Task: estimate the r²SCAN result for CaHfCu2 [P4/mmm].
Answer: absorption of a small sphere in water (400 to 700 nm) 25 μm²/μm³ and absorption of a small sphere in water (700 to 1350 nm) 8.4 μm²/μm³

Q: What does r²SCAN give for Rh$_2$Si [Pnma]?
A: The absorption of a small sphere in water (400 to 700 nm) is 15 μm²/μm³ and the absorption of a small sphere in water (700 to 1350 nm) is 4.1 μm²/μm³.

Task: estimate the r²SCAN result for Y$_3$ZrNi$_8$ [R3m].
Answer: absorption of a small sphere in water (400 to 700 nm) 14 μm²/μm³ and absorption of a small sphere in water (700 to 1350 nm) 3.6 μm²/μm³

Task: estimate the r²SCAN result for Co$_2$FeAl [P4/mmm].
Answer: absorption of a small sphere in water (400 to 700 nm) 12 μm²/μm³ and absorption of a small sphere in water (700 to 1350 nm) 6.6 μm²/μm³

Task: estimate the r²SCAN result for Lu$_3$TlC [Pm$\bar{3}$m].
Answer: absorption of a small sphere in water (400 to 700 nm) 11 μm²/μm³ and absorption of a small sphere in water (700 to 1350 nm) 3.5 μm²/μm³

Task: estimate the r²SCAN result for CaRhAl5 [P4/mmm].
Answer: absorption of a small sphere in water (400 to 700 nm) 16 μm²/μm³ and absorption of a small sphere in water (700 to 1350 nm) 5.2 μm²/μm³

Q: What does r²SCAN give for CaYAg6 [Pm-3]?
A: The absorption of a small sphere in water (400 to 700 nm) is 19 μm²/μm³ and the absorption of a small sphere in water (700 to 1350 nm) is 4.8 μm²/μm³.

Q: What does r²SCAN give for Y$_6$NiSe$_3$S$_2$ [C2/m]?
A: The absorption of a small sphere in water (400 to 700 nm) is 20 μm²/μm³ and the absorption of a small sphere in water (700 to 1350 nm) is 12 μm²/μm³.

Task: estimate the r²SCAN result for Pd$_2$Se$_3$ [C2/m].
Answer: absorption of a small sphere in water (400 to 700 nm) 18 μm²/μm³ and absorption of a small sphere in water (700 to 1350 nm) 4.2 μm²/μm³

Task: estimate the r²SCAN result for SrIr$_2$In$_2$ [P2$_1$/m].
Answer: absorption of a small sphere in water (400 to 700 nm) 20 μm²/μm³ and absorption of a small sphere in water (700 to 1350 nm) 4.5 μm²/μm³

Q: What does r²SCAN give for Ti$_2$Zn$_2$GaAl [P$\bar{6}$m2]?
A: The absorption of a small sphere in water (400 to 700 nm) is 13 μm²/μm³ and the absorption of a small sphere in water (700 to 1350 nm) is 5.9 μm²/μm³.

Task: estimate the r²SCAN result for Ba3Cu2Al7 [R-3m].
Answer: absorption of a small sphere in water (400 to 700 nm) 16 μm²/μm³ and absorption of a small sphere in water (700 to 1350 nm) 4.9 μm²/μm³

Q: What does r²SCAN give for Ca4YAg5 [P4/mmm]?
A: The absorption of a small sphere in water (400 to 700 nm) is 46 μm²/μm³ and the absorption of a small sphere in water (700 to 1350 nm) is 7.4 μm²/μm³.

Task: estimate the r²SCAN result for Ca$_3$Cu$_2$Zn$_9$ [Immm].
Answer: absorption of a small sphere in water (400 to 700 nm) 20 μm²/μm³ and absorption of a small sphere in water (700 to 1350 nm) 3.2 μm²/μm³

Task: estimate the r²SCAN result for CaScCo$_4$ [F$\bar{4}$3m].
Answer: absorption of a small sphere in water (400 to 700 nm) 17 μm²/μm³ and absorption of a small sphere in water (700 to 1350 nm) 3.9 μm²/μm³

Q: What does r²SCAN give for Hf$_4$RuCu [P4/mmm]?
A: The absorption of a small sphere in water (400 to 700 nm) is 13 μm²/μm³ and the absorption of a small sphere in water (700 to 1350 nm) is 5.2 μm²/μm³.